| compound | space group | system | functional | remark | result |
|---|---|---|---|---|---|
| orthorhombic HfSnO4 | Cmmm | - | GW (G₀W₀@PBE) | - | calculated band-gap energy 4.03 eV |
| orthorhombic TaWMo2Si8 | Pmmm | - | r²SCAN | - | calculated band-gap energy 0.00 eV |
| BaAg2ZrTe4 | Cmm2 | -0.5% uniaxial strain along [010] | B3LYP | - | calculated band-gap energy 2.37 eV |
| ScAlO3 | R32 | +1.5% uniaxial strain along [0001] | rigid-ion Morse (force field) | - | ΔE vs. the undeformed cell 2.064 meV atom⁻¹; uniaxial normal stress (compression negative) 4.388 GPa |
| CdZnS2 | Ima2 | - | LDA | - | volume 21.4 Å³ per atom |
| trigonal InGa3Al2As6 | P3m1 | - | r²SCAN | - | ΔHf -0.49 eV/atom |
| monoclinic ordered BaSc2Hf0.5Zr0.5O6 | Pm | P = 4 GPa | PBE | - | calculated band-gap energy 3.48 eV |
| In6Se5S | - | sheet, +1% uniaxial strain along the shortest lattice vector | PBE+D3(BJ) | doubtful | CBM depth below vacuum 4.30 eV |